Task: estimate the DFT (r2SCAN) result for MgCu2SiS4 in I-42m (remark: signs depend on the cell's orientation).
Answer: r41 (ionic) 0.59 pm/V and r63 (ionic) 0.07 pm/V

Q: What does r²SCAN and r²SCAN+rVV10 give for InAuSe2 in I-42m (remark: signs depend on the cell's orientation)?
A: The r41 (ionic) is 0.77 pm/V and the r63 (ionic) is -0.30 pm/V.